| Formula | Symmetry | Theory | Remark | Magnetic moment [μB per atom] |
|---|---|---|---|---|
| ordered FeSe0.5Te0.5 | #187 | DFT-PBEsol | doubtful | 0.83 |